formula & space group & system & method & result \\
\hline
SnPtS$_4$ & P3m1 & - & PBE+D3(BJ) & a 3.606 Å; lattice constant c 10.92 Å; ρ 5.968 g/cc; nearest-neighbor distance averaged over all atoms 2.482 Å; shortest S–neighbor distance in the first coordination shell 2.398 Å; first-shell S bond distance (max.) 2.566 Å \\
TiCoNiSi$_6$ & P3m1 & at p = 7.5 GPa & DFT (PBE) & a 3.632 Å; lattice constant c 10.70 Å; ρ 4.539 g/cc; nearest-neighbor distance averaged over all atoms 2.306 Å; shortest Ti–neighbor distance in the first coordination shell 2.562 Å; first-shell Ti bond distance (max.) 2.793 Å \\
SrMnB$_3$O$_7$ & Cmme & - & PBE+U & a 8.203 Å; b 11.95 Å; lattice constant c 4.656 Å \\
ZnCdHfGeO$_6$ & R3 & - & DFT (PBE) & a 5.344 Å; lattice constant c 13.83 Å; ρ 7.643 g/cc; nearest-neighbor distance averaged over all atoms 1.986 Å; shortest O–neighbor distance in the first coordination shell 1.926 Å; first-shell O bond distance (max.) 2.178 Å \\